Calculations on the vanadium molybdenum selenide VMo2Se6 (space group #162) with HSE (remark: doubtful: it includes the strain energy of another functional's geometry) yield a ΔE_f of -0.56 eV atom⁻¹.
Calculations on the yttrium titanium fluoride YTiF6 (space group #225) with SCAN+rVV10 (remark: doubtful: it includes the strain energy of another functional's geometry) yield a ΔE_f of -4.00 eV atom⁻¹.